DFT results

Calculations on AlB₄N₃P₂ (Fmm2) with rev-vdW-DF2 yield a ΔEf of -0.38 eV per atom.
Calculations on Rb₄ZnCdPbSn (Cm) with AM05 (remark: doubtful: it includes the strain energy of another functional's geometry) yield a ΔEf of -0.14 eV per atom.
Calculations on Sr₂Pd₄ZnPb₃ (P4̄m2) with HSE06 yield a ΔEf of -0.62 eV per atom.
With OFR2, we obtain for nickel diselenide (Pa3̄) (remark: doubtful: it includes the strain energy of another functional's geometry) a ΔEf of -0.30 eV per atom. In experiments on NiSe2 (Pa-3), the formation enthalpy is -115.5 kJ/mol, or -0.399 eV/atom (298.15 K, direct reaction calorimetry).
Calculations on SrMoWS₆ (C2/m) with PBEsol yield a ΔEf of -0.84 eV per atom.
With HSE06, we obtain for NaSrSnNbO₆ (F4̄3m) a ΔEf of -2.47 eV per atom.
Calculations on Sr₂Rh₂Pd (Immm) with PBEsol yield a ΔEf of -0.27 eV per atom.
With r2SCAN, we obtain for Zr₄CoNi (I422) a ΔEf of -0.24 eV per atom.
Calculations on LaYSi₂O₇ (C2/c) (C2 order with 33% unlike pairs) with r2SCAN yield a ΔEf of -3.50 eV per atom.
With r2SCAN, we obtain for ZrTi₅N₈ (Cmmm) a ΔEf of -1.50 eV per atom.
Calculations on Sc2GeTe (P3m1) (P3m1 order with 38% unlike pairs) with LDA (remark: doubtful: it includes the strain energy of another functional's geometry) yield a ΔEf of -0.99 eV per atom.
With PBEsol, we obtain for Zr₅Al₃C (P6₃/mcm) a ΔEf of -0.54 eV per atom.
Calculations on Ta5WMo4 (P4/mmm) with MACE-MPA-0 (machine-learned potential) yield a ΔEf of -0.17 eV per atom.
With RPA@r2SCAN, we obtain for Hf₄Mo (R3̄m) a ΔEf of 0.05 eV per atom.
With HSE06, we obtain for Cu₃AsTe₄ (I4̄2m) (remark: doubtful: it includes the strain energy of another functional's geometry) a ΔEf of -0.12 eV per atom.
With r2SCAN+rVV10, we obtain for Ti2Co4Al3 (P-3m1) a ΔEf of -0.52 eV per atom.
Calculations on Sc2Zn5Hg (Amm2) with PBEsol yield a ΔEf of -0.31 eV per atom.
With LAK, we obtain for PbGe3 (P3m1) (remark: doubtful: it includes the strain energy of another functional's geometry) a ΔEf of 0.14 eV per atom.
Calculations on HfZrCo2B6 (C2/m) with HSE06 (remark: doubtful: it includes the strain energy of another functional's geometry) yield a ΔEf of -0.59 eV per atom.
With HSE06, we obtain for Co7Ge3Si (P-6m2) (remark: doubtful) a ΔEf of -0.13 eV per atom.
With r2SCAN, we obtain for MgCd7S5Se3 (P3m1) a ΔEf of -0.87 eV per atom.
With PBEsol, we obtain for V₃N (P6₃22) a ΔEf of -0.80 eV per atom.
With PBEsol, we obtain for Al₈P₅As₃ (Amm2) a ΔEf of -0.52 eV per atom.
With r2SCAN+rVV10, we obtain for In4Ga3AlAs8 (P-4m2) (remark: doubtful: it includes the strain energy of another functional's geometry) a ΔEf of -0.40 eV per atom.